wurtzite-stannite Cu₂MgSiS₄ by DFT (r2SCAN) => r2SCAN-BTE phonon thermal conductivity at 300 K, maximised over all directions 5.33 W/(m·K)
dysprosium orthotantalate (DyTaO₄) (space group P1̄) by DFT (r2SCAN) => r2SCAN-BTE phonon thermal conductivity at 300 K, maximised over all directions 4.29 W/(m·K)
Tl2BiSbTe4 (space group P2/m) by r²SCAN+rVV10 => r2SCAN-BTE phonon thermal conductivity at 300 K, maximised over all directions 1.16 W/(m·K)
Ta2O5 (space group Pmmn) by DFT (r2SCAN) => r2SCAN-BTE phonon thermal conductivity at 300 K, maximised over all directions 17.51 W/(m·K)
Cu₂HgSiSe₄ (space group I4̄2m) by r²SCAN+rVV10 => r2SCAN-BTE phonon thermal conductivity at 300 K, maximised over all directions 1.44 W/(m·K)
delafossite copper(I) gallium oxide (space group R3̄m) by DFT (r2SCAN) => r2SCAN-BTE phonon thermal conductivity at 300 K, maximised over all directions 42.21 W/(m·K)
AgZnGaTe₃ (space group C222₁), temperature: 300 by DFT (r2SCAN) => r2SCAN-BTE phonon thermal conductivity at 300 K, maximised over all directions 3.19 W/(m·K), isotropic average of the lattice thermal conductivity tensor at 300 K without isotopic disorder (phonon Boltzmann equation, r2SCAN meta-GGA) 2.86 W/(m·K), proportion of heat-carrying phonon scattering due to four-phonon interactions in an r2SCAN BTE calculation at 300 K 19.6 %, MFP below which phonons contribute 50% of κ_lat at 300 K (r²SCAN, BTE) 126.4 nm, aa component of the lattice thermal conductivity tensor at 300 K (BTE with r2SCAN force constants) 2.42 W/(m·K), κ_lat,b (300 K, BTE, r2SCAN) 2.89 W/(m·K)
AlSb (space group F-43m) by r²SCAN+rVV10 => r2SCAN-BTE phonon thermal conductivity at 300 K, maximised over all directions 56.30 W/(m·K), isotope effect P = κ_pure/κ_nat − 1 on the lattice thermal conductivity at 300 K in vdW-corrected r2SCAN 4.25 %
Al2SbAs (space group I-42d) by r²SCAN+rVV10 => r2SCAN-BTE phonon thermal conductivity at 300 K, maximised over all directions 43.19 W/(m·K)
LiGe₃SbTe₅ (space group R3m) by r²SCAN+rVV10 => r2SCAN-BTE phonon thermal conductivity at 300 K, maximised over all directions 1.25 W/(m·K), isotope effect P = κ_pure/κ_nat − 1 on the lattice thermal conductivity at 300 K in vdW-corrected r2SCAN 0.7 %
lithium titanosilicate (Li₂TiSiO₅) (space group Pnma), temperature: 300 by DFT (r2SCAN) => r2SCAN-BTE phonon thermal conductivity at 300 K, maximised over all directions 4.71 W/(m·K), isotropic average of the lattice thermal conductivity tensor at 300 K without isotopic disorder (phonon Boltzmann equation, r2SCAN meta-GGA) 3.84 W/(m·K), proportion of heat-carrying phonon scattering due to four-phonon interactions in an r2SCAN BTE calculation at 300 K 13.4 %, MFP below which phonons contribute 50% of κ_lat at 300 K (r²SCAN, BTE) 24.5 nm, aa component of the lattice thermal conductivity tensor at 300 K (BTE with r2SCAN force constants) 2.93 W/(m·K), κ_lat,b (300 K, BTE, r2SCAN) 4.71 W/(m·K)
MgZn2Se3 (space group Cc) by DFT (r2SCAN) => r2SCAN-BTE phonon thermal conductivity at 300 K, maximised over all directions 12.28 W/(m·K)
In2Se2S (space group I41md) by DFT (r2SCAN) => r2SCAN-BTE phonon thermal conductivity at 300 K, maximised over all directions 1.32 W/(m·K)
Cu₂GeTe₂S (space group Cc), temperature: 300, grain: 20 by r²SCAN+rVV10 (remark: without scattering by electrons) => r2SCAN-BTE phonon thermal conductivity at 300 K, maximised over all directions 4.18 W/(m·K), isotropic average of the lattice thermal conductivity tensor at 300 K without isotopic disorder (phonon Boltzmann equation, r2SCAN meta-GGA) 3.43 W/(m·K), aa component of the lattice thermal conductivity tensor at 300 K (BTE with r2SCAN force constants) 4.06 W/(m·K), κ_lat,b (300 K, BTE, r2SCAN) 3.47 W/(m·K), κ_ph ∥ c (300 K, BTE, r2SCAN) 2.53 W/(m·K)
Al₂SiTe (space group I4̄2d) by r²SCAN+rVV10 => r2SCAN-BTE phonon thermal conductivity at 300 K, maximised over all directions 16.62 W/(m·K)
NaScCl₄ (space group Pbcn) by DFT (r2SCAN) => r2SCAN-BTE phonon thermal conductivity at 300 K, maximised over all directions 1.10 W/(m·K)
ZnBeS₂ (space group I4̄2d) by DFT (r2SCAN) => r2SCAN-BTE phonon thermal conductivity at 300 K, maximised over all directions 21.27 W/(m·K)
Na₅NbO₅ (space group C2/c) by DFT (r2SCAN) => r2SCAN-BTE phonon thermal conductivity at 300 K, maximised over all directions 3.83 W/(m·K)
CdBr (space group R-3m), temperature: 300 by r²SCAN+rVV10 => r2SCAN-BTE phonon thermal conductivity at 300 K, maximised over all directions 1.59 W/(m·K), isotropic average of the lattice thermal conductivity tensor at 300 K without isotopic disorder (phonon Boltzmann equation, r2SCAN meta-GGA) 1.28 W/(m·K), proportion of heat-carrying phonon scattering due to four-phonon interactions in an r2SCAN BTE calculation at 300 K 26.0 %, MFP below which phonons contribute 50% of κ_lat at 300 K (r²SCAN, BTE) 17.2 nm, aa component of the lattice thermal conductivity tensor at 300 K (BTE with r2SCAN force constants) 1.59 W/(m·K), κ_lat,b (300 K, BTE, r2SCAN) 1.59 W/(m·K)
defect chalcopyrite HgAl₂Te₄ by DFT (r2SCAN) => r2SCAN-BTE phonon thermal conductivity at 300 K, maximised over all directions 1.87 W/(m·K), increase in κ_L from natural abundance to isotopically pure at 300 K in r2SCAN 0.73 %
ZrO2 (space group P21/m) by DFT (r2SCAN) => r2SCAN-BTE phonon thermal conductivity at 300 K, maximised over all directions 14.88 W/(m·K)
CaTiTeO₆ (space group P312) by DFT (r2SCAN) => r2SCAN-BTE phonon thermal conductivity at 300 K, maximised over all directions 8.46 W/(m·K)
MgGeTeO₆ (space group P4₂nm), temperature: 300 by DFT (r2SCAN) => r2SCAN-BTE phonon thermal conductivity at 300 K, maximised over all directions 26.14 W/(m·K), isotropic average of the lattice thermal conductivity tensor at 300 K without isotopic disorder (phonon Boltzmann equation, r2SCAN meta-GGA) 24.34 W/(m·K), proportion of heat-carrying phonon scattering due to four-phonon interactions in an r2SCAN BTE calculation at 300 K 2.4 %, MFP below which phonons contribute 50% of κ_lat at 300 K (r²SCAN, BTE) 92.2 nm, aa component of the lattice thermal conductivity tensor at 300 K (BTE with r2SCAN force constants) 22.20 W/(m·K), κ_lat,b (300 K, BTE, r2SCAN) 22.20 W/(m·K)
MgSn2O3 (space group Cmcm) by r²SCAN+rVV10 => r2SCAN-BTE phonon thermal conductivity at 300 K, maximised over all directions 11.77 W/(m·K)